RbKCaH4 (I4mm, tetragonal) by DFT-HSE06 → volume 20.6 A^3/atom
CaMg5Pt6 (Cmmm, orthorhombic) by PET-MAD-S 1.6 (machine-learned potential) → volume 16.4 A^3/atom
ordered Cd0.25Hg0.75Te (Pmn21, orthorhombic) by Stillinger-Weber (force field) → volume 33.8 A^3/atom
ZnHg2In3P3S3 (Cm) by PET-MAD-S 1.6+D3(BJ) (machine-learned potential) → volume 24.4 A^3/atom
MnPd5 (C2/m, monoclinic) by PET-OMat-S (machine-learned potential) (remark: not the ground state) → volume 15.1 A^3/atom
TiNiGe2 (P4/nmm) by DFT-r2SCAN → volume 14.5 A^3/atom
SrPt2SnAs (P21/m) by DFT-PBEsol → volume 21.0 A^3/atom
CaSc4Ni5 (P4/mmm) by DFT-PBEsol → volume 16.0 A^3/atom
ZrInSn (Cmcm, orthorhombic) by DFT-PBEsol → volume 22.1 A^3/atom
Hg4CdSe4Te (Imm2) by DFT-r2SCAN → volume 30.7 A^3/atom
ordered Ba0.75Ca0.25MgBi2 (I4mm, tetragonal) by optPBE-vdW → volume 34.1 A^3/atom
BaCuNiP4 (I-4m2) by PET-OMat-S (machine-learned potential) → volume 18.5 A^3/atom
La4Ni5PtMn2Si8 (I-42m, tetragonal) by DFT-PBEsol → volume 16.1 A^3/atom
SrZn2F6 (P-31m, trigonal) by PET-MAD-S 1.6 (machine-learned potential) → volume 14.2 A^3/atom
CsGaBiH (P3m1, trigonal) by DFT-HSE06 → volume 30.2 A^3/atom
ordered InP0.25As0.25Sb0.5 (Amm2, orthorhombic) by optPBE-vdW → volume 32.5 A^3/atom